compound  space group  case  method  result
K2LiTe2 (potassium lithium telluride)  C2/m  -  r2SCAN+rVV10  energy of formation -1.1 eV per atom
UNpO4  R-3m  -  HSE  calculated band gap 1.9 eV
BiSc3S6 (bismuth scandium sulfide)  P21/m  -  r2SCAN shifted to the HSE06 gap  calculated onset above band gap 0.41 eV; onset of direct absorption at 10 per μm 3.19 eV; direct absorption at 589 nm 0.00 per μm; efficiency of an ideal solar cell 0.5 μm thick by direct absorption 7.2 %
ordered Ni3Sn0.25Ge0.75  P4/mmm  -  r²SCAN  states at the Fermi level 0.44 per eV per atom
Ce4O3Cl4  Pmm2  -  r2SCAN+U  energy of formation -3.2 eV per atom
K2TlVTe4  I-42m  -  r2SCAN + SOC  valence split off energy 0.38 eV; valence spin splitting 0.00 meV; valence spin splitting coefficient α 0.11 eV Å; conduction spin splitting 0.00 meV
Bi2CmO4Cl  P4/mmm  -  r²SCAN  electron mass (in the ab plane) 0.25 m_e; electron mass (along c) 0.51 m_e
Zr-Ir-Al compound Zr2IrAl  P21/m  193Ir Mössbauer spectrum  r²SCAN  isomer shift against Ir metal (Ir) 1.83 mm/s
SrMn(BO3)2  R-3  -  r2SCAN+U  shear modulus 58.3 GPa; Young's modulus 151 GPa; Poisson ratio 0.30; density 3.97 g/cm³; hydrostatic bulk modulus 116 GPa; universal anisotropy index 2.5
Zn4B6O12S  I-43m  -  r²SCAN  mean Bader charge (Zn) 1.28 e; mean Bader charge (B) 2.45 e; mean Bader charge (O) -1.57 e; mean Bader charge (S) -0.94 e
Be2(BO3)(OH)·H2O  Cc  -  r2SCAN+rVV10  nearest neighbours (H–O) 0.97 Å; nearest neighbours (B–O) 1.37 Å; nearest neighbours (Be–O) 1.60 Å
K2TlLaCl6 (potassium thallium lanthanum chloride)  P21/c  -  r2SCAN+rVV10  calculated band gap 4.5 eV